Calculated properties

Q: What does optB88-vdW//rev-vdW-DF2 give for the reaction Ru(EtCp)(dmpd)* → Ru(cyclo[C(CHCH3)CHCHCHCH])(dmpd)* + H* on Ru(0001) precovered with 5.0 H per nm² (1.59 nm² cell, dmpd: 2,4-dimethylpentadienyl) (remark: the same calculation in rev-vdW-DF2 missed its lab check on clean surfaces' barriers; the search may have missed a lower arrangement of the layer; any barrier to entering the layer is left out)?
A: The E$_{TS}$ relative to the gas-phase reactant is -1.01 eV.

Task: estimate the optB88-vdW//rev-vdW-DF2 result for the reaction AlH2Br* → AlH2* + Br* on Al-terminated γ-TiAl(110) (remark: the same calculation in rev-vdW-DF2 missed its lab check).
Answer: E$_{TS}$ relative to the gas-phase reactant -1.64 eV

Q: What does r2SCAN+rVV10//rev-vdW-DF2 give for the reaction Ir(EtCp)(cod)* → Ir(cod)* + (EtCp)* on Ir(111) precovered with 3.7 NH per nm² (1.61 nm² cell, cod: 1,5-cyclooctadiene) (remark: the same calculation in rev-vdW-DF2 missed its lab check on clean surfaces' barriers; the search may have missed a lower arrangement of the layer; any barrier to entering the layer is left out; the saddle is mainly another motion than the bond's breaking)?
A: The E$_{TS}$ relative to the gas-phase reactant is -0.04 eV.

Q: What does rev-vdW-DF2 give for the reaction Cu(acac)2* → Cu(CH3C(O)CHC(CH2)O)(acac)* + H* on Al-terminated θ-CuAl2(001) precovered with 2.7 C2H5 per nm² (1.83 nm² cell, acac: acetylacetonate) (remark: this method missed its lab check on clean surfaces' barriers; the surface itself rearranges)?
A: The E$_{TS}$ relative to the gas-phase reactant is -3.58 eV and the coverage-induced shift of the transition-state energy from its clean-surface value, both relative to the gas phase is -0.07 eV.

Task: estimate the RPBE//rev-vdW-DF2 result for SiClF$_3$_ads → SiClF$_2$_ads + F_ads on silicon-terminated tetragonal MoSi$_2$(112) (remark: only an estimate, as no saddle converged).
Answer: E$_{TS}$ relative to the gas-phase reactant 1.14 eV

Task: estimate the r2SCAN+rVV10//rev-vdW-DF2 result for the reaction Mo(CH2CHCH2)Cp(CO)2* → Mo(CH2CHCH2)Cp(CO)* + CO* on Mo(110) precovered with 1.1 (Cp) per nm² (surface cell area 1.75 nm²) (remark: the same calculation in rev-vdW-DF2 missed its lab check on clean surfaces' barriers).
Answer: E$_{TS}$ relative to the gas-phase reactant -5.45 eV and coverage-induced shift of the transition-state energy from its clean-surface value, both relative to the gas phase -0.12 eV

Q: What does r2SCAN+rVV10//rev-vdW-DF2 give for HCl* → Cl* + H* on Cl-precovered Rh(111) (7.0 Cl atoms/nm²) (surface cell area 1.01 nm²) (remark: the same calculation in rev-vdW-DF2 missed its lab check on clean surfaces' barriers; any barrier to entering the layer is left out; the slab's lower magnetic state isn't used)?
A: The E$_{TS}$ relative to the gas-phase reactant is 0.13 eV.

Task: estimate the RPBE//rev-vdW-DF2 result for the elementary step SiF$_3$N(CH$_3$)$_2$* + * → SiF$_2$N(CH$_3$)$_2$* + F* on CoSi$_2$(111) with Si termination (remark: the saddle is mainly another motion than the bond's breaking).
Answer: E$_{TS}$ relative to the gas-phase reactant 1.16 eV

Task: estimate the RPBE//rev-vdW-DF2 result for the reaction SiH3F* → SiH2F* + H* on Si-terminated PtSi(011) (axes b < a < c).
Answer: E$_{TS}$ relative to the gas-phase reactant 0.58 eV

Q: What does RPBE//rev-vdW-DF2 give for the reaction Al(Me-amd)(CH3)2* → Al(Me-amd)(CH3)* + CH3* on Al/Rh-terminated RhAl(110) (Me-amd: N,N'-dimethylacetamidinate)?
A: The E$_{TS}$ relative to the gas-phase reactant is 0.46 eV.

Q: What does RPBE//rev-vdW-DF2 give for the formation of SiH$_2$F* and an adsorbed fluorine atom from SiH$_2$F$_2$* on silicon-terminated C49-type TiSi$_2$(021) (Miller indices for a < c < b)?
A: The E$_{TS}$ relative to the gas-phase reactant is 1.13 eV.

Task: estimate the RPBE//rev-vdW-DF2 result for the dissociation of adsorbed CH$_3$NH$_2$ into adsorbed CH$_3$ and NH$_2$ on the Al-terminated RuAl(100) surface.
Answer: E$_{TS}$ relative to the gas-phase reactant 1.19 eV